- Ti4TaAl5 (P2/m): GGA-PBEsol bulk modulus 130 GPa
- VRh2 (Pnma): PET-OMat-S (machine-learned potential) bulk modulus 228 GPa
- LiCuAl2Se4 (I-42m): PBEsol+D3 bulk modulus 61 GPa
- Fe2Rh5AuAl4 (I4/mmm): MACE-MPA-0 (machine-learned potential) (remark: doubtful: it relaxed to a cell whose proportions differ from the given one's by over 8%) bulk modulus 191 GPa
- In2AlNP2 (Imm2): MACE-MPA-0 (machine-learned potential) bulk modulus 87 GPa
- Ag3AlGa2S6 (P31m): HSE bulk modulus 79 GPa
- Ag2AlGaSTe3 (P1): HSE bulk modulus 48 GPa
- Y2FeGa6 (Fm-3m): MACE-MPA-0 (machine-learned potential) bulk modulus 78 GPa
- Sr3ZnIn (Cmcm): GGA-PBEsol bulk modulus 23 GPa
- WMoIrAg (Pmm2): GGA-PBEsol bulk modulus 257 GPa
- Fe8Co6MnNi (Fmmm): MACE-MPA-0 (machine-learned potential) bulk modulus 188 GPa
- La4Pd4Zn3Sn (Pm): GGA-PBEsol bulk modulus 85 GPa
- BaSr3Cu2Si4O14 (Cm): MACE-MPA-0 (machine-learned potential) bulk modulus 83 GPa
- Ca5Sc3 (Cmmm): GGA-PBEsol bulk modulus 26 GPa
- Ta3C2N (Ama2): PET-MAD-S 1.6 (machine-learned potential) bulk modulus 287 GPa
- Ru3RhPt2 (P3m1): PET-MAD-S 1.6 (machine-learned potential) bulk modulus 253 GPa